Calculations on CuInW₂O₈ [C2/c, No. 15] with GW (G₀W₀@r²SCAN) yield a calculated Eg of 1.2 eV.

With DFT-r2SCAN, we obtain for Cu₂CdGeTeS₃ [Cm, No. 8] a one-dimensional rms displacement of Cu atoms at 0 K of 0.054 Å, a one-dimensional rms displacement of Cd atoms at 0 K of 0.046 Å, a one-dimensional rms displacement of Ge atoms at 0 K of 0.041 Å, a one-dimensional rms displacement of Te atoms at 0 K of 0.039 Å and a one-dimensional rms displacement of S atoms at 0 K of 0.051 Å.

Calculations on La₂Ti₂O₅Se₂ [C2/m, No. 12] with DFT-r2SCAN yield a m*_pol (electron) of 2.2 m₀.

Calculations on W replacing Bi (WBi) in trirutile Bi₂MgO₆ (in equilibrium with the phases into which the crystal would decompose) with r²SCAN with HSE06 band edges (remark: further charges may be stable) yield a formation energy (charge +1, Fermi level at VBM) of -0.77 eV.

Calculations on Ti₅Mn₄Pd [P4/mmm, No. 123] with r²SCAN with spin–orbit coupling yield an anisotropy constant K of -0.076 MJ/m³ and a magnetic anisotropy ΔE of -0.033 meV per magnetic atom.

Calculations on SrCaTi₂O₆ [Pmc2₁, No. 26] with DFT-r2SCAN yield a m*_pol (electron) of 1.9 m₀.

With r²SCAN with spin–orbit coupling, we obtain for FeNi₃ [Pmmn, No. 59] an orbital moment of Fe for a-axis magnetisation of 0.056 μB and an orbital moment of Fe for c-axis magnetisation of 0.054 μB.

Calculations on positive charge carriers (holes) in Ta₃Ru₅B₂ [P4/mbm, No. 127] with HSE06 with spin–orbit coupling yield a S at carrier concentration 1e+21 cm⁻³ and T = 900 K of -8 μV K⁻¹.

Calculations on electron transport in BaCaSi [Pnma, No. 62] with r²SCAN with spin–orbit coupling (remark: The undoped crystal's own electrons and holes change the coefficient by 10 μV/K or more up to 10¹⁸ per cm³ at 600 K and up to 10¹⁹ at 900 K, and the second set's often at heavier doping and lower temperature too. Those values hang on the gap, and on giving electrons and holes the same relaxation time. r2SCAN usually makes a gap too narrow. HSE06 gives these bands a gap of 0.68 eV) yield a peak relaxation-time-normalized power factor at 600 K of 10 ×10¹⁰ W/(m K² s).

With DFT-r2SCAN, we obtain for the 197Au Mössbauer effect in La₂Ir₃AuSn₄ [P-4m2, No. 115] an Au quadrupole splitting of 0.68 mm/s, an EFG tensor eigenvalue Vzz for Au of 6.43 ×10²¹ V/m² and an asymmetry parameter of the electric field gradient at Au of 0.00.

Calculations on the 189Os Mössbauer effect in ZrOsGe [P-62m, No. 189] with DFT-r2SCAN yield an osmium nuclear quadrupole coupling e²Qq of 10.12 mm/s, an EFG tensor eigenvalue Vzz for Os of 14.2 ×10²¹ V/m² and an asymmetry parameter of the electric field gradient at Os of 0.24.

With DFT-r2SCAN, we obtain for the 197Au Mössbauer effect in LiMgAuS₂ [Pccm, No. 49] an Au quadrupole splitting of -6.55 mm/s, an EFG tensor eigenvalue Vzz for Au of -60.7 ×10²¹ V/m² and an asymmetry parameter of the electric field gradient at Au of 0.33.

With DFT-r2SCAN, we obtain for Ba₂Rh₃Sn [R-3m, No. 166] an energy above the convex hull of 14 meV/atom.

With DFT-r2SCAN, we obtain for Ce₂H₄Se [R-3m, No. 166] an n-type DOS effective mass of 5.7 m₀, a NC (300 K) of 3.4e+20 cm⁻³, a spacing of the two lowest conduction bands in the spin channel of the CBM of 0.01 eV, a ΔE from CBM to opposite-spin CBM of 0.40 eV, a hole eff. mass of 11 m₀ and a DOS effective mass m*_DOS (holes) of 7.2 m₀.

Calculations on the 189Os Mössbauer effect in Ra₃OsO₆ [I4/m, No. 87] with DFT-r2SCAN yield an osmium nuclear quadrupole coupling e²Qq of -11.86 mm/s, an EFG tensor eigenvalue Vzz for Os of -16.7 ×10²¹ V/m² and an asymmetry parameter of the electric field gradient at Os of 0.00.

With r²SCAN shifted to the HSE06 gap, we obtain for LiPb(CO₃)₂ [R-3, No. 148] a refractive index at 589 nm of 1.84, an optical birefringence at 589 nm of 0.279 and a photon energy at which the direct absorption coefficient reaches 1 μm⁻¹ of 1.21 eV.

With DFT-r2SCAN, we obtain for glassy Te₅₄Se₃₄Sb₁₂ a static k value of 25.911.

With r²SCAN+rVV10, we obtain for La2AlTe [Cmcm] a N(EF) including spin-orbit coupling of 0.39 per eV per atom.

Calculations on glassy Se₅₆Te₃₆As₈ with r²SCAN with HSE06's shift yield a calculated Tauc band gap of 1.087 eV and a refractive index at 1550 nm of 3.253.

Calculations on Sb2Se3 [P21/m] with HSE06 with spin–orbit coupling yield an undoped Seebeck coefficient along the second-best conducting direction at 600 K of 215 μV K⁻¹ and an undoped Seebeck coefficient along the second-best conducting direction at 900 K of 170 μV K⁻¹.

With r²SCAN+rVV10, we obtain for Ba₂IrSbN [P4/mmm, No. 123] a magnitude of CQ(Ir) of 1282 MHz and a highest pure quadrupole resonance frequency of iridium of 641 MHz.

Calculations on RbLiMoO4 [Cc] with DFT-r2SCAN yield a one-dimensional rms displacement of Rb atoms at 0 K of 0.056 Å, a one-dimensional rms displacement of Li atoms at 0 K of 0.082 Å, a one-dimensional rms displacement of Mo atoms at 0 K of 0.041 Å and a one-dimensional rms displacement of O atoms at 0 K of 0.073 Å.

Calculations on positive charge carriers (holes) in AuTe₂Cl [Cmcm, No. 63] with HSE06 with spin–orbit coupling yield a S at carrier concentration 1e+18 cm⁻³ and T = 600 K of 9 μV K⁻¹.

With r²SCAN with HSE06 band edges, we obtain for interstitial O in Bi2GeO5 [Cmc21] (in the growth that favours it most) (remark: further charges may be stable) a formation energy with the Fermi level at midgap of 1.56 eV.